{"formula": "Ag4BaGe2Si2Sr", "sg": "Amm2", "case": "+3% biaxial strain in the (001) plane", "xc": "SevenNet-l3i5 (machine-learned potential)", "wavenumber of the lowest-lying optical phonon at the Brillouin zone centre (negative if imaginary) [1/cm]": 39.09}
{"formula": "NiPtAl2", "sg": "P4/mmm", "xc": "DFT-PBEsol", "wavenumber of the lowest-lying optical phonon at the Brillouin zone centre (negative if imaginary) [1/cm]": 111.4}
{"formula": "NaInS2", "sg": "P-3m1", "xc": "vdW-DF-C09", "wavenumber of the lowest-lying optical phonon at the Brillouin zone centre (negative if imaginary) [1/cm]": 118.5}
{"formula": "BaGaH5", "sg": "P21", "xc": "DFT-PBEsol", "wavenumber of the lowest-lying optical phonon at the Brillouin zone centre (negative if imaginary) [1/cm]": -55.30, "mean electronic dielectric constant ε∞": 4.403, "mean long-wavelength refractive index": 2.098}
{"formula": "SSeTe2V2", "sg": "P3m1", "xc": "rVV10", "wavenumber of the lowest-lying optical phonon at the Brillouin zone centre (negative if imaginary) [1/cm]": 23.56}
{"formula": "MoPbY", "sg": "P4/nmm", "case": "on the lattice of YMoGe", "xc": "DFT-HSE06", "wavenumber of the lowest-lying optical phonon at the Brillouin zone centre (negative if imaginary) [1/cm]": 66.55}
{"formula": "WPt2", "sg": "Immm", "case": "-2.25% uniaxial strain along [100], other dimensions held", "xc": "PET-OMAD-S (machine-learned potential)", "wavenumber of the lowest-lying optical phonon at the Brillouin zone centre (negative if imaginary) [1/cm]": 112.7}
{"formula": "SSe2TeTi2", "sg": "P3m1", "xc": "rVV10", "wavenumber of the lowest-lying optical phonon at the Brillouin zone centre (negative if imaginary) [1/cm]": 27.08}
{"formula": "D019 AlZr3", "xc": "DFT-r2SCAN", "wavenumber of the lowest-lying optical phonon at the Brillouin zone centre (negative if imaginary) [1/cm]": 96.81}
{"formula": "Ag4AuNi", "sg": "P4/mmm", "xc": "GAM", "wavenumber of the lowest-lying optical phonon at the Brillouin zone centre (negative if imaginary) [1/cm]": 39.19}
{"formula": "Al2BaNiZn", "sg": "I4mm", "xc": "DFT-PBEsol", "wavenumber of the lowest-lying optical phonon at the Brillouin zone centre (negative if imaginary) [1/cm]": 102.7}
{"formula": "Br2ClSi", "sg": "C2/m", "case": "at 1.5 GPa", "xc": "r²SCAN+D3(BJ)", "wavenumber of the lowest-lying optical phonon at the Brillouin zone centre (negative if imaginary) [1/cm]": 31.93}
{"formula": "Cs2Li4BiSb", "sg": "Pmm2", "xc": "HSEsol+SOC", "wavenumber of the lowest-lying optical phonon at the Brillouin zone centre (negative if imaginary) [1/cm]": 32.77}
{"formula": "AgPdTi2", "sg": "P4/mmm", "xc": "DFT-HSE06", "wavenumber of the lowest-lying optical phonon at the Brillouin zone centre (negative if imaginary) [1/cm]": 83.82}
{"formula": "Sn3Pb3S2Se4", "sg": "C2", "case": "-1% biaxial strain in the (010) plane", "xc": "DFT-r2SCAN", "wavenumber of the lowest-lying optical phonon at the Brillouin zone centre (negative if imaginary) [1/cm]": 14.82}
{"formula": "BeCu2S3SeSn", "sg": "P1", "case": "at 10 GPa", "xc": "PET-MAD-S 1.6 (machine-learned potential)", "wavenumber of the lowest-lying optical phonon at the Brillouin zone centre (negative if imaginary) [1/cm]": 57.70}